First-principles data

zinc blende SiC, vanadium-for-Si substitution, charge +1, no free-carrier scattering, 1e20 defects/cm³ | PBEsol (partly with r2SCAN force constants) + T-matrix and Boltzmann transport (remark: the same calculation in r2SCAN missed its lab check on dopants that give free carriers; the defect's scattering is probably a little low; from a small supercell, whose images affect the defect strongly) | mean phonon-defect scattering rate from the force-constant change alone (2 THz) 0.14 ns⁻¹ | mean phonon-defect scattering rate from the force-constant change alone (3 THz) 0.74 ns⁻¹ | mean phonon-defect scattering rate from the force-constant change alone (4 THz) 2.4 ns⁻¹ | mean phonon-defect scattering rate from the force-constant change alone (6 THz) 11 ns⁻¹ | mean phonon-defect scattering rate from the force-constant change alone (8 THz) 38 ns⁻¹ | mean phonon-defect scattering rate from the force-constant change alone (12 THz) 37 ns⁻¹